DFT results

Compound  Symmetry  Theory  Result  expt.
CdSbAsO6  P312, No. 149  HSE  calculated direct gap Eg^dir 4.09 eV  -
RbNbWO6  Imma  HSE  calculated direct gap Eg^dir 4.35 eV  -
NbHSeS  P63mc, No. 186  HSE  calculated direct gap Eg^dir 2.65 eV  -
SiSeS  Ima2, No. 46  HSE  calculated direct gap Eg^dir 4.02 eV; mass per unit volume 2.25 g/cm^3; energy relative to competing phases 4 meV/atom  SiSeS (phase not stated): density 2.63 g/cm³ (orthorhombic, shock-synthesised)